DFT (r2SCAN) gives an In atom (with a share of the trapped electrons; neighbours O at 2.11, 2.11, 2.14 and 2.18 Å; nearest metal Zn at 2.91 Å; 4.38 Å from the defect) at interstitial H (charge -1; as a hydroxyl; nearest metals Zn at 2.5 Å, Zn at 2.7 Å, In at 2.8 Å, In at 2.8 Å and In at 2.9 Å) in amorphous In-Zn-O with In:Zn = 5:1 (remark: a learned potential made the glass; it may ionize in a larger cell; metals trap two of the electrons, and in HSE06 such forms are almost never as stable as charge +1) a defect-induced increase in the s-electron population of the atom's sphere of 0.10.

DFT (r2SCAN) predicts that a Ga atom (with a share of the trapped electrons; neighbours O at 1.86, 1.90 and 1.99 Å; nearest metal Ga at 2.41 Å; 3.02 Å from the defect) at interstitial H (charge -1; as a hydroxyl; nearest metals Ga at 2.6 Å, Ga at 2.7 Å, Ga at 2.8 Å, Ga at 2.9 Å and Ga at 3.0 Å) in amorphous In-Ga oxide (In:Ga = 1:5) (remark: a learned potential made the glass; metals trap two of the electrons, and in HSE06 such forms are almost never as stable as charge +1; includes a lasting rearrangement of the glass) has a defect-induced increase in the s-electron population of the atom's sphere of 0.10.